crystal, symmetry, system, method, remark, result
"initially bare rutile GeO2(110), after replacing 5.6 O per nm² by 2 Cl each", -, "removal of one surface atom as GeCl4(g), 1.07 nm² cell", rev-vdW-DF2//r2SCAN+rVV10, "not checked against measurements; a rebuilt layer, which a real surface needn't reach; an upper bound; sensitive to the slab's thickness", "removal energy (at the easiest site found, with any ligands taken from the surface) 0.90 eV"
amorphous In-Ga-Zn-O (In:Ga:Zn = 2:1:3), -, "O atom (neighbours Zn at 1.91 Å (which has 4 O), Zn at 1.93 Å (4 O), Zn at 1.96 Å (4 O); 3.11 Å from the defect) at an O vacancy (charge +2; the missing O was bonded to 2 In and 2 Zn; nearest metals Zn at 1.8 Å, In at 2.6 Å, Zn at 2.6 Å, In at 2.7 Å and In at 3.4 Å)", HSE06 on r2SCAN geometries, such values missed their lab check; a learned potential made the glass; includes a lasting rearrangement of the glass, quadrupole coupling C_Q of ¹⁷O 2.30 MHz; field-gradient asymmetry η 0.41
Sr5Ti4O13 in the Ruddlesden-Popper structure with 4 substitutional Pb on the Sr sublattice per 2-formula-unit cell, -, "lowest arrangement found, stress-free, space group P-1, the ideal Ruddlesden-Popper cell's axes a ≤ b", DFT (LDA), not checked against measurements, lattice constant a 3.847 Å; lattice constant b 3.892 Å; lattice constant c 35.765 Å; volume per formula unit 267.33 Å³; mean bond angle at the anions that join octahedra 170.4 degrees; largest deviation of a cell angle from 90° 3.3 degrees
Pb atom adsorbed on free-standing graphene containing a divacancy with 4 O-for-C substitutions around its edge, -, at the transition state for passing through, r2SCAN+rVV10, "the spin state depends on the k-mesh; the highest hop lies on one face, not in the crossing", Hirshfeld moment of Pb 0.01 μB; net spin moment 0.0 μB
"the sublimation 1/2 Al2(C4H11OSi)2(CH2SiMe3)4(s) → AlC12H33OSi3(g) (C4H11OSi has SMILES C[Si](C)(C)C[O-], CH2SiMe3 has SMILES C[Si](C)(C)[CH2-])", -, "molecular crystal, space group P-1, 2 formula units per primitive cell, hypothetical packing copied from the Ga analogue", r2SCAN+rVV10//rev-vdW-DF2, the same calculation in rev-vdW-DF2 missed its lab check on differences between like compounds, static sublimation energy (no vibrations) 211.1 kJ/mol; sublimation enthalpy at 298 K 205.6 kJ/mol
adsorbed AlI on Al-terminated Ni2Al3(10-11), -, -, detailed balance with unit sticking on rev-vdW-DF2, this method missed its lab check on binding energies, log10 of the desorption rate constant in s⁻¹ (200 °C) -7.8; log10 of the desorption rate constant in s⁻¹ (300 °C) -3.7; log10 of the desorption rate constant in s⁻¹ (400 °C) -0.8
a-InGaZnO4 (cooling rate 270 K/ps), -, "Ga atom (bonded to 5 O; 3.80 Å from the defect) at an O vacancy with one H 4.0 Å away (charge +1; as H on metal; the missing O was bonded to 1 In and 2 Zn; the metals nearest to the vacant site are Zn at 1.8 Å, In at 2.2 Å, Zn at 2.3 Å, In at 2.8 Å and Ga at 3.1 Å)", LAK on r2SCAN geometries, such values missed their lab check; a learned potential made the glass; includes a lasting rearrangement of the glass, quadrupole coupling C_Q of ⁷¹Ga 13.7 MHz
"Nb_4 on hydroxylated monoclinic HfO2(-111), terminal OH density 2.3 nm⁻², bridging OH density 2.3 nm⁻²", -, -, r2SCAN+rVV10, "this method missed its lab check; reactions weren't searched for, so a lower one may exist", "energy of a form that breaks surface bonds, relative to the lowest intact form -1.98 eV"
O-site C with added H close to the a-Al2O3/a-InGaZn4O7 interface, -, 0.3 Å into the amorphous Al2O3 from interface 1, hybrid DFT (HSE06), one site in one model; this method missed its lab check, isotropic C-13 hyperfine coupling of the atom with the most spin (charge state 0) 61.7 MHz
Si-H bond breaking by aqueous HF2⁻ etchant on silicon (SiH(SiH3)(OH)-H cluster model), -, "3 further explicit waters, etchant at 1 mol/L, associative path", PBE0-D3(BJ)/SMD//B3LYP-D4, this method missed its lab check, "Gibbs energy of the reactant complex relative to the separated reactants (25 °C) 18.6 kJ/mol; Gibbs energy of the first transition state relative to the separated reactants (Si-F forms, 25 °C) 58.0 kJ/mol; Gibbs energy of the intermediate relative to the separated reactants (adduct, 25 °C) 33.8 kJ/mol; Gibbs energy of the second transition state relative to the separated reactants (Si-H breaks and H transfer, 25 °C) 48.4 kJ/mol; Gibbs energy of the product complex relative to the separated reactants (25 °C) -66.0 kJ/mol"
non-defective Si-N bond near the interface of a nitrided SiO2 layer on Si(001), -, "0.0 Å into the amorphous SiO2 from interface 2, total charge 0, reaction: Si-N + H2 → Si-H + H-N", HISS, one path at one site in one model; not checked against measurements, forward barrier 1.87 eV; reverse barrier 1.44 eV; reaction energy (final less initial state) 0.43 eV
oxygen vacancy near the interface between nitrided SiO2 and the polar faces of 4H-SiC, -, "5.6 Å into the amorphous SiO2 from interface 1, the Si face, (0001), of 4H-SiC against nitrided SiO2, total charge 0, reaction: Si-Si + HF → Si-F + H-Si", RPBE, "one path at one site in one model; may include a change elsewhere in the stack; more than one step, with one saddle converged; not checked against measurements", reverse barrier 3.77 eV
"RuF5* → RuF4* + F* on RuAl(100), Al-terminated, 2.8 CH3CH(CH2)CH3 nm⁻² precoverage", -, 1.07 nm² cell, optB88-vdW//rev-vdW-DF2, the same calculation in rev-vdW-DF2 missed its lab check on clean surfaces' barriers; it may split as it lands, activation barrier from the adsorbed reactant 0.66 eV
OSG network (SiCOH) of composition Si22C22O33H66 with as many CH3 groups as silicon atoms, -, "reaction Si-O + CH3OH → Si-OCH3 + H-O of one molecule with one Si-O bond, at one 1.63 Å bond picked for a low product, with the attacked Si bonded to 4 O, and the leaving O to 2 Si at an angle of 128° to the bond", r2SCAN+rVV10, not checked against measurements; the glass is a bond-switching model, energy of the molecule beside the bond before it reacts (relative to the free gas and the empty glass) -0.11 eV
S-decorated O vacancy close to the interface of HfO2 on Si(001), -, "0.3 Å into the amorphous HfO2 from interface 1, the upper (001) face of Si against HfO2", DFT (r2SCAN), one site in one model; the defect moves or rebonds away from this site; a nearby site is lower; includes a wider rearrangement of the stack; not checked against measurements, binding energy (positive if bound) relative to a free S atom (Fermi level at the VBM of Si) 5.57 eV
O dangling bond (backed by one Si) with added H near the interface of amorphous SiO2 on monolayer MoS2, -, 2.4 Å into the amorphous SiO2 from interface 2, HSE06+D3(BJ), one site in one model; a lower structure may be missing; this method missed its lab check, binding energy (positive if bound) relative to a free H atom (charge 0 before and after) 5.48 eV; binding energy (positive if bound) relative to a free H atom (Fermi level at the VBM of monolayer MoS2) 5.48 eV; binding energy (positive if bound) relative to a free H atom (Fermi level at mid-gap of monolayer MoS2) 4.99 eV; binding energy (positive if bound) relative to a free H atom (Fermi level at the CBM of monolayer MoS2) 3.93 eV
heavily doped SiGe (F-43m) with 3.12% substitution of Ge by O ([O] = 7.3×10²⁰ cm⁻³), -, "ordered alloy, periodic array of neutral dopants, at the undoped r2SCAN lattice, site symmetry mm2, no spin-orbit coupling", LAK on r2SCAN geometries, not checked against measurements, "band velocity relative to the undoped band's (corrected for the array's band folding, conduction band, at the level that one electron per dopant would reach) 0.93; spectral weight kept by the unfolded band (conduction band, at the level that one electron per dopant would reach) 68 %; share of the band on O (conduction band, at the level that one electron per dopant would reach) 1.9 %; share of the band on the replaced atom before doping (conduction band, at the level that one electron per dopant would reach) 1.7 %"
cubic strontium titanate, No. 221, gadolinium at the titanium position (Gd_Ti), hybrid DFT (HSE06), -, "distance from the Gd atom to its nearest neighbour, O (charge +1) 2.16 Å; displacement of the Gd atom from the lattice site (charge +1) 0.19 Å; distance from the Gd atom to its nearest neighbour, O (charge -1) 2.17 Å; displacement of the Gd atom from the lattice site (charge -1) 0.00 Å"
zinc-blende GaP, F-43m, "N on P's site next to interstitial H, charge 0, C3v symmetry, local vibrational mode: the highest of 4, mainly a stretch of N-H", DFT (r2SCAN), -, isotope shift of the harmonic wavenumber (D in place of the defect's H) -765.2 cm-1; harmonic H/D wavenumber ratio (D in place of the defect's H) 1.369; isotope shift of the harmonic wavenumber (¹⁵N in place of ¹⁴N at the defect's N) -6.2 cm-1
aqueous silicon oxynitride etch step in which water breaks the Si-O bond of the model cluster Si(NH2)2(OH)-OSiH3 with the help of NH3, -, "3 further explicit waters, etchant at 1 mol/L, associative path", ωB97M-V/C-PCM//B3LYP-D4, this method missed its lab check, "Gibbs energy of the third intermediate relative to the separated reactants (adduct, 25 °C) 4.7 kJ/mol; Gibbs energy of the fourth transition state relative to the separated reactants (2 H transfers, 25 °C) 39.6 kJ/mol; Gibbs energy of the fourth intermediate relative to the separated reactants (adduct, 25 °C) 24.6 kJ/mol; Gibbs energy of the fifth transition state relative to the separated reactants (Si-O forms, 25 °C) 72.7 kJ/mol; Gibbs energy of the fifth intermediate relative to the separated reactants (adduct, 25 °C) -5.8 kJ/mol; Gibbs energy of the sixth transition state relative to the separated reactants (Si-O breaks, 25 °C) 62.0 kJ/mol"
aluminum phosphide, No. 216, "decohesion between adjacent (100) planes, cut between atomic planes 1.37 Å apart, with Al outermost on one side and P on the other", DFT (r2SCAN), on a k-mesh that may miss the band edges, calculated band gap (at a rigid opening of 0.15 Å) 1.80 eV; calculated band gap (at a rigid opening of 0.3 Å) 1.50 eV; calculated band gap (at a rigid opening of 0.45 Å) 0.96 eV; calculated band gap (at a rigid opening of 0.6 Å) 0.39 eV; calculated band gap (at a rigid opening of 0.76 Å) 0.00 eV; calculated band gap (at a rigid opening of 0.8 Å) 0.00 eV
reaction Cu(Me-amd)* → Cu(CH3NC(CH3)NCH2)* + H* on Al/Cu-terminated η2-CuAl(001) (axes b < c < a), -, "Me-amd: N,N'-dimethylacetamidinate", optB88-vdW//rev-vdW-DF2, "the same calculation in rev-vdW-DF2 missed its lab check; the barrier may be too low, as DFT didn't follow the whole path", activation barrier from the adsorbed reactant 1.48 eV; energy of the transition state relative to the gas-phase reactant -3.12 eV
amorphous In-Ga-Zn-O (In:Ga:Zn = 3:1:2), -, "In atom (neighbours O at 2.05, 2.06, 2.13, 2.17 and 2.20 Å; nearest metal In at 3.38 Å; 5.12 Å from the defect) at an O vacancy with one H 2.7 Å away (charge 0; as H on metal; the missing O was bonded to 1 In, 1 Ga and 2 Zn; the metals nearest to the vacant site are Ga at 1.7 Å, In at 2.0 Å, Zn at 2.8 Å, Zn at 3.0 Å and Zn at 3.0 Å)", DFT (r2SCAN), a learned potential made the glass; it may ionize in a larger cell; this form is never the stable one in HSE06, net s spin on the atom (in its PAW sphere) 0.004 electrons; net p spin on the atom (in its PAW sphere) 0.002 electrons; net d spin on the atom (in its PAW sphere) 0.001 electrons
wurtzite GaN, P63mc, "Al on Ga's site next to Be on Ga's site, charge 0, spin 1/2, about Cs symmetry, nucleus: N with 1 Al at 1.89 Å and 2 Ga at 1.94 Å, with the most spin", r2SCAN on HSE06 geometries, -, quadrupole coupling eQVzz/h of ¹⁴N 4.33 MHz; net spin on the atom (in its Voronoi cell) 0.735 electrons
amorphous In-Ga-Zn-O (In:Ga:Zn = 4:1:1), -, "O atom (bonded to 4 In; 3.71 Å from the defect) at interstitial H (charge -1; as H on metal; nearest metals In at 1.8 Å, In at 3.1 Å, In at 3.4 Å, In at 3.5 Å and In at 3.5 Å)", HSE06 on r2SCAN geometries, such values missed their lab check; a learned potential made the glass; usually not the lowest form at this charge, quadrupole coupling C_Q of ¹⁷O -3.61 MHz
p(2×2) asymmetric-dimer phase of bare Ge(100), -, "band of the skeletal bend at Ge bonded to three Ge and N (mixed with the motion of the slab's own bonds; skeletal bend at N bonded to two C and Ge; one mode per cell) at the reacting site after the step Hf(NMe2)4 → Hf(NMe2)3* + NMe2*, 1.3 nm² cell", rev-vdW-DF2, the product may have lower forms, harmonic wavenumber 291 cm-1
prereaction complex for gas-phase formation of Ti(CH3O)4 and HCl from Ti(CH3O)3Cl and CH3OH by protonolysis, -, singlet, PW6B95-D3(BJ)//ωB97X-D3(BJ), not checked against measurements, enthalpy at 298 K relative to the separated reactants -39.4 kJ/mol
(101)-oriented α-cristobalite SiO2 with a single-silanol surface concentration of 4.9 × 10¹⁴ cm⁻², -, "C atom (in C2H7NSSb; bonded to 3 H and N; one of 2 alike) of the adsorbed product of the step O-Sb(NMe2)2* + H2S → O-Sb(NMe2)(SH)* + HNMe2 (earlier: Sb(NMe2)3 binds at O-H and loses NMe2 as HNMe2), coverage 0.61 per nm²", HSE06 ΔSCF on r2SCAN+rVV10 geometries, "not checked against measurements; the product may have lower forms; less sure, as electrons probably drifted into a level that the hole pulls down", core-level C 1s binding-energy shift (relative to C bonded to 3 H and N in gaseous Sb(NMe2)3) 0.53 eV
the gas-phase reaction Ru(C2H5)Cp(CO)2 + SiCl(OSiH3)3 → RuCpCl(CO)2 + Si(OSiH3)3(CH2CH3), -, second reactant: a molecular model of a chloride; surface modeled: silica, transition-state theory with Eckart tunneling on ωB97M-V//ωB97X-D3(BJ), not checked against measurements, "log10 of the rate constant in cm³ molecule⁻¹ s⁻¹ (100 °C, high-pressure limit) -41.0; log10 of the rate constant in cm³ molecule⁻¹ s⁻¹ (200 °C, high-pressure limit) -36.0; log10 of the rate constant in cm³ molecule⁻¹ s⁻¹ (300 °C, high-pressure limit) -32.7; log10 of the rate constant in cm³ molecule⁻¹ s⁻¹ (400 °C, high-pressure limit) -30.3"
β-silicon nitride, No. 176, "tantalum at the silicon position (Ta_Si), charge -1, atom: Ta with 5 N at 1.95 to 2.67 Å, part of the defect", r2SCAN ΔSCF, "such values missed their lab check, which had only other elements; the ground state's spin is unsure; the frozen core may make Ta's shifts 10 to 20% too large", core-level Ta 4f binding-energy shift (relative to Ta on Si's site at charge +1) -3.07 eV; initial-state part of the Ta 4f shift (relative to Ta on Si's site at charge +1) -2.85 eV; final-state (screening) part of the Ta 4f shift (relative to Ta on Si's site at charge +1) -0.22 eV
aluminum nitride, No. 186, "(10-10) cleavage with Ge replacing Al atoms at the fracture plane, wurtzite structure, 1.62 Ge per nm² or 1 per 4 primitive cells of the plane, neutral cell, cut between atomic planes 1.79 Å apart, with Al and N outermost on both sides", HSE06 on r2SCAN geometries, not checked against measurements; may depend on the slab's thickness, "change in the relaxed work of separation per Ge atom (its segregation energy from the crystal to the new surface, negative if it embrittles) -2.91 eV; relative change in the relaxed work of separation (from the pure crystal's) -16.2 %; relaxed work of separation (both faces together) 3.92 J/m²"
amorphous In-Ga-Zn-O (In:Ga:Zn = 1:2:1), -, "Ga atom (bonded to 4 O at 1.81 to 1.91 Å), defect-free, quenched sample 6", r2SCAN with semicore states, such values missed their lab check; a learned potential made the glass, quadrupole coupling C_Q of ⁷¹Ga 20.1 MHz